Within evGW@r2SCAN, W2SnHfO10 (Cm, No. 8) is found to have a calculated E_gap of 2.28 eV.
Within HSE06+D3(BJ), NbZr2Hf2S10 (P3m1, No. 156) (at 1 GPa) is found to have a calculated E_gap of 0.00 eV.
Within PBEsol+DMFT, GaInCo2Ir2Hf2 (P-4m2, No. 115) is found to have a calculated E_gap of 0.00 eV.
Within r2SCAN, Al4InAs4Sb (R3m, No. 160) (-0.5% biaxial strain in the (0001) plane) is found to have a calculated E_gap of 1.02 eV.
Within r2SCANh, InCu3SrS4 (Ama2, No. 40) is found to have a calculated E_gap of 1.74 eV.
Within r2SCAN, TaAsP (P2/c, No. 13) (-0.8% uniaxial strain along [010]) is found to have a calculated E_gap of 0.00 eV.
PdTiSc (P-62m, No. 189) (on the lattice of ScTiNi) was studied in PBEsol+DMFT, where its calculated E_gap equals 0.00 eV.
Within r2SCANh, MgAu2SiS3Se (Cm, No. 8) is found to have a calculated E_gap of 2.00 eV.
Within r2SCAN, CuCoNiIr (P3m1, No. 156) is found to have a calculated E_gap of 0.00 eV.
Co8WNbTa2 (P-4m2, No. 115) was studied in HSE06, where its calculated E_gap equals 0.00 eV.
Within B3PW91, SiSn (P6_3mc, No. 186) is found to have a calculated E_gap of 1.20 eV.
Within PBEsol+DMFT, PdCo2Fe4Mn (P4_2/mmc, No. 131) is found to have a calculated E_gap of 0.00 eV.